Task: estimate the r²SCAN result for gallium(III) arsenide [F-43m] (strained along the (111) plane normal, no lateral cell relaxation) (remark: past the first instability in r2SCAN).
Answer: interatomic distance of the most elongated Ga-As neighbor pair at 15% strain in tension 2.833 angstrom, interatomic distance of the most elongated Ga-As neighbor pair at 16.5% strain in tension 2.893 angstrom and interatomic distance of the most elongated Ga-As neighbor pair at 18% strain in tension 2.960 angstrom